Formula; Symmetry; System; Theory; Result
Rh3Ni2; C2/m; -; HSE; formation energy 0.1 eV/atom
hexagonal Rb-Ba-Bi compound RbBaBi; P63/mmc, no. 194; using the RbBaSb cell parameters; HSE; computed smallest direct gap 0.578 eV